Simulation summary

Bi2SeS2 (space group R3m) by r2SCAN+rVV10 -> shear modulus 21 GPa, Young's modulus 53 GPa
ZnSi2Te (space group R3m) by r2SCAN+rVV10 -> shear modulus 42 GPa, Young's modulus 106 GPa